DFT results

Task: estimate the HSE06 (partly with r2SCAN force constants) + T-matrix and Boltzmann transport result for P on Be's site in wurtzite BeO [P63mc] (charge +3, no free-carrier scattering, 1e20 defects/cm³, averaged over directions) (remark: the same calculation in r2SCAN missed its lab check on dopants that give free carriers; the defect's scattering is probably a little low; from a small supercell, whose images affect the defect strongly; the force constants are rough).
Answer: 200 K lattice thermal conductivity 232 W m-1 K-1, 400 K lattice thermal conductivity 120 W m-1 K-1 and 600 K lattice thermal conductivity 88.5 W m-1 K-1

Q: What does scalar-relativistic PBE0 give for an isolated neutral S–Sc atom pair (energies in the center-of-mass system, collision at zero impact parameter, lowest state found) (remark: not checked against measurements)?
A: The minimum internuclear distance at a collision energy of 1000 eV is 0.4529 Å and the minimum internuclear distance at a collision energy of 3000 eV is 0.2949 Å.

Q: What does rev-vdW-DF2 give for the reaction Al(C2H5)3* + TiCpCl3* → Al(C2H5)3Cl* + TiCpCl2* on Al-terminated γ-TiAl(110) (remark: this method missed its lab check; only an estimate, as no saddle converged)?
A: The barrier height from the separately adsorbed reactants is 0.29 eV.

Task: estimate the optB88-vdW//rev-vdW-DF2 result for the elementary step CH2C(CH2)N* + * → CH2CN* + CH2* on Cu(111) (remark: not checked against measurements).
Answer: reaction energy at infinite separation of the adsorbed species 0.78 eV

Task: estimate the LAK + Boltzmann transport with a constant mean free path result for LaIr3B2 [P6/mmm] (r2SCAN structure) (remark: the same calculation in r2SCAN missed its lab check; so anisotropic that a polycrystal's value can lie far from the mean).
Answer: apparent charge-carrier density from the modulus of the mean Hall constant at 295 K 2.40 ×10²² cm⁻³ and Hall mobility per nanometre of carrier mean free path (T = 295 K) 1.34 cm²/Vs

Q: What does PBE0-D3(BJ)//ωB97X-D3(BJ) give for the gas-phase EI fragmentation PbF2 + e⁻ → [PbF]⁺ + F + 2e⁻ (remark: not checked against measurements)?
A: The thermodynamic threshold (T = 0 K) is 11.89 eV.

Q: What does r2SCAN on HSE06 geometries give for the (As_{Si}–C_{Si}) defect complex in α-quartz SiO2 (charge 0, spin 1/2, about C1 symmetry, nucleus: C with 4 O at 1.38 to 1.40 Å, part of the defect, 2.95 Å from the atom with the most spin) (remark: this charge is never the stable one; in a test radical the isotropic part was over 25% off the all-electron value)?
A: The A_iso(¹³C) is -12.5 MHz and the axial component b of the carbon-13 hyperfine tensor (A∥ = a + 2b) is 1.88 MHz.

Task: estimate the HSE06-D3(BJ)//r2SCAN+rVV10 result for the etch step (*Si)2(*SiH)SiH + HCl(g) → (*Si)(*SiH)SiHCl + *SiH (HCl breaking the Si-Si back bond; biaxially strained by +2%) on (100) silicon with a 2×1 dimer reconstruction and every dimer atom singly H-terminated (1.23 nm² surface cell) (remark: r2SCAN+rVV10 missed its lab check on barriers).
Answer: Ea (from the adsorbed state) 1.35 eV, barrier height relative to the separated reactants 1.11 eV, reverse barrier 1.40 eV and overall barrier height (largest energy of any state relative to any preceding state) 1.35 eV

Task: estimate the DFT (r2SCAN) result for one additional Ru atom in an amorphous SiO2 network carrying one OH group per six Si atoms (q = +1, mean over supercells) (remark: the glass is a bond-switching model).
Answer: Bader charge of Ru at the start of migration 1.11 e, total magnetic moment in the initial state of migration 2.3 μB, distance between Ru and the closest neighboring atom in the initial configuration for migration 1.82 Å and elastic strain energy of the glass network at the start of migration 4.29 eV

Q: What does ωB97M-V//ωB97X-D3(BJ) give for the gas-phase oxidative addition Ru(C2H5)Cp(CO) + NH3 → RuH(C2H5)(NH2)Cp(CO) (remark: this method missed its lab check on transition metals' reaction enthalpies)?
A: The reaction enthalpy ΔHr (298 K) is 80.1 kJ/mol, the molar Gibbs energy change on reaction at 100 °C and a pressure of 1 bar is 136.5 kJ/mol, the molar Gibbs energy change on reaction at 200 °C and a pressure of 1 bar is 151.4 kJ/mol, the molar Gibbs energy change on reaction at 300 °C and a pressure of 1 bar is 166.1 kJ/mol and the molar Gibbs energy change on reaction at 400 °C and a pressure of 1 bar is 180.6 kJ/mol.

Task: estimate the rev-vdW-DF2 result for the TaSi2(10-12) surface [P6_422] (outer planes as cut: Ta/Ta/Si/Si at depths of 0.0/0.4/0.5/0.8 Å) (remark: not checked against measurements; the surface reconstructs far from this termination).
Answer: γ_surf (at mid-range chemical potentials) 2.92 J m-2, γ_surf (Si-poor limit) 2.87 J m-2 and γ_surf (Si-rich limit) 2.96 J m-2

Q: What does harmonic transition-state theory on RPBE//rev-vdW-DF2 give for Cl transfer from adsorbed SiBr2Cl2 to the Mo/Si-terminated tetragonal MoSi2(110) surface to give SiBr2Cl* and Cl* (remark: the barrier may be too low, as DFT didn't follow the whole path)?
A: The 200 °C forward rate constant, log10(k/s⁻¹) is 9.0, the 300 °C forward rate constant, log10(k/s⁻¹) is 9.6, the 400 °C forward rate constant, log10(k/s⁻¹) is 10.1, the log10 of the reverse rate coefficient in s⁻¹ per surface site at 300 °C, for unit coverages of the reacting species is 4.0 and the log10 of the reaction probability per gas-surface collision at 300 °C is -1.1.

Q: What does r2SCAN on HSE06 geometries give for the (N_{O}–V_{O}) defect complex in ZrHfO4 [Pc] (polar orthorhombic phase, Hf and Zr in alternate (001) planes, charge 0, spin 1/2, on the O site with 1 Hf and 2 Zr at a mean 2.11 Å and the O site with 2 Hf and 2 Zr at a mean 2.19 Å, about C1 symmetry, nucleus: O with 2 Zr at 2.14 to 2.16 Å and 2 Hf at 2.14 to 2.28 Å, 2.16 Å from the atom with the most spin)?
A: The electric quadrupole interaction constant eQV_zz/h of O-17 is -1.22 MHz and the Voronoi atomic spin population ρ is 0.016 electrons.

Q: What does hybrid DFT (HSE06) give for the (B_{Al}–C_{N}) defect complex in AlN (most stable geometry for each charge state) (remark: not checked against measurements)?
A: The formation energy relative to the unstrained crystal at -1.5% hydrostatic volume strain, charge -1, Fermi energy at the valence band edge is -120 meV, the formation energy relative to the unstrained crystal at +1.5% hydrostatic volume strain, charge -1, Fermi energy at the valence band edge is 113 meV, the E_form(ε_biax = -2%) − E_form(ε_biax = 0), (001) plane, q = -1, EF = EV is -51 meV, the E_form(ε_biax = +2%) − E_form(ε_biax = 0), (001) plane, q = -1, EF = EV is -4 meV, the formation energy at -1% strain under [100] uniaxial stress relative to the unstrained crystal, charge state -1, energetically most favourable orientation, Fermi level at the valence band maximum is -9 meV and the formation energy at +1% strain under [100] uniaxial stress relative to the unstrained crystal, charge state -1, energetically most favourable orientation, Fermi level at the valence band maximum is -4 meV.

Task: estimate the PBEsol on r2SCAN geometries result for Sc_Ti at the (001) stacking fault in TiSi2 [Fddd] (shift vector 1/4[110], axes chosen so that b is shortest, a intermediate and c longest) (remark: not checked against measurements).
Answer: ΔE_seg (site adjacent to the fault plane, nearest position, negative = segregation favored) -0.025 eV and segregation energy at the lowest-energy site near the fault (negative = bound) -0.048 eV

Q: What does rev-vdW-DF2 give for the loss of the acetylacetonate ligand from Al(CH3CH(CH2)CH3)(acac)* to give Al(CH3CH(CH2)CH3)* and acac* on Al/Ni-terminated NiAl(110) (acac: acetylacetonate) (remark: this method missed its lab check; DFT didn't follow the whole path)?
A: The forward activation barrier from the adsorbed reactant is 1.03 eV.